DFT results

With r²SCAN+rVV10, we obtain for the B32 LiGa(100)/loellingite FeAs<sub>2</sub>(101) interface (remark: this method failed a lab check: work of separation) a work of interfacial separation of 2.09 J/m^2.

With r²SCAN with hybrid band edges, we obtain for the amorphous Ga<sub>0.8</sub>Nb<sub>0.2</sub>O<sub>1.7</sub>/GaN interface (remark: a learned potential made the glass) a valence-band offset ΔE<sub>v</sub> (barrier for holes) of 1.226 eV.

Calculations on Pd(001) on BaWO4(101) (scheelite structure) with r²SCAN+rVV10 yield an interface spacing of 2.23 Å.

Calculations on the Cd(0001)–matlockite-structured LaOBr(001) interface with r²SCAN+rVV10 (remark: this method failed a lab check: a work of adhesion's change between two substrates) yield a work of separation (WoS) of 0.29 J/m^2, an adhesion energy W<sub>ad</sub> (capped at twice the metal's surface energy) of 0.29 J/m^2 and a Young's contact angle of 112 deg.

With r²SCAN+rVV10, we obtain for the monoclinic Ni<sub>3</sub>Sn<sub>4</sub>(20-1)/orthorhombic YCuS<sub>2</sub>(001) interface a shortest interfacial contact distance of 2.30 Å and an interface dipole potential step ΔV of -0.17 eV.

With HSE06 with spin–orbit coupling, we obtain for the junction between In<sub>0.4375</sub>Al<sub>0.5625</sub>As and In<sub>0.75</sub>Al<sub>0.25</sub>As<sub>0.125</sub>P<sub>0.875</sub>, (110) orientation, at the in-plane lattice constant of InP a conduction band lineup (In<sub>0.75</sub>Al<sub>0.25</sub>As<sub>0.125</sub>P<sub>0.875</sub> measured from In<sub>0.4375</sub>Al<sub>0.5625</sub>As) of -0.093 eV, a valence band lineup (In<sub>0.4375</sub>Al<sub>0.5625</sub>As measured from In<sub>0.75</sub>Al<sub>0.25</sub>As<sub>0.125</sub>P<sub>0.875</sub>) of 0.182 eV, a theoretical E<sub>g</sub>(In<sub>0.4375</sub>Al<sub>0.5625</sub>As) of 1.497 eV and a theoretical E<sub>g</sub>(In<sub>0.75</sub>Al<sub>0.25</sub>As<sub>0.125</sub>P<sub>0.875</sub>) of 1.586 eV.

With r²SCAN+rVV10, we obtain for the rhombohedral AlF<sub>3</sub>(10-14)/ReO3-type ScF<sub>3</sub>(110) interface a work of interfacial separation of 1.47 J/m^2, a shortest interfacial contact distance of 1.80 Å and an interface dipole potential step ΔV of 0.94 eV.

With r²SCAN+rVV10 with HSE06 band edges, we obtain for the Ni(111)–Zr-terminated orthorhombic perovskite-structured CaZrO<sub>3</sub>(010) interface an n-type SBH of 2.42 eV.

With r²SCAN+rVV10, we obtain for the Ta(110)/1L-ZrS<sub>2</sub> junction (remark: the sheet didn't stay whole) a work per unit area to rigidly separate the interface of 3.207 J/m^2, an interface distance d of 1.90 Å, a work function Φ of the contact of 4.931 eV and a vacuum level change (sheet-covered minus bare surface) of 0.186 eV.

With r²SCAN+rVV10 with HSE06 band edges, we obtain for the Au(001)–wurtzite-structured AlN(11−20) interface an n-type SBH of 3.23 eV.

Calculations on NiAl(110) on W2C(111) (ζ-Fe2N structure) with r²SCAN+rVV10 yield a work of separation (WoS) of 3.01 J/m^2, an adhesion energy W<sub>ad</sub> (capped at twice the metal's surface energy) of 3.01 J/m^2 and an interface spacing of 1.78 Å.

With r²SCAN+rVV10 with HSE06 band edges, we obtain for the Rh(001)–ZrO<sub>2</sub>(111) (baddeleyite type) interface an n-type SBH of 1.88 eV.